Simulation summary

HSE06 run on Li4SrSb2 [R-3m], +4.5% shear strain between [1-100] and [0001] finished: average nearest-neighbor distance = 2.848 Å, d_min(Sb–first shell) = 2.721 Å, first-shell Sb bond distance (max.) = 3.062 Å
r2SCAN run on BeHgMg2Se4 [R3m], on the lattice of BeHgMg2S4 finished: average nearest-neighbor distance = 2.338 Å, avg. 1NN shell distance (Se site) = 2.407 Å
r2SCAN run on LaYPt2 [Amm2, no. 38], +1.6% biaxial (001) strain at constant perpendicular cell length finished: average nearest-neighbor distance = 2.970 Å, d_min(Y–first shell) = 3.010 Å, first-shell Y bond distance (max.) = 3.098 Å
PBEsol run on Rb3ZnF6 [P-1, no. 2], in the K3ZnF6 lattice finished: average nearest-neighbor distance = 2.137 Å, mean Rb-site bond distance (CN = 6) = 2.706 Å
PBEsol run on gallium orthoniobate [I-4, no. 82], in the GaVO4 lattice finished: average nearest-neighbor distance = 1.821 Å, mean Nb-site bond distance (CN = 4) = 1.835 Å
r2SCAN run on LaYCo [Immm], +1.6% uniaxial strain along [100], other dimensions held finished: average nearest-neighbor distance = 2.693 Å, d_min(La–first shell) = 2.634 Å, first-shell La bond distance (max.) = 2.634 Å
r2SCAN run on CaLuS2 [P4/mmm], on the lattice of CaLaS2 finished: average nearest-neighbor distance = 2.902 Å, mean Lu-site bond distance (CN = 6) = 2.904 Å
r2SCAN run on ScTa2Ru3 [P4/mmm], on the lattice of LaTa2Ru3 finished: average nearest-neighbor distance = 2.769 Å, mean Sc-site bond distance (CN = 12) = 3.146 Å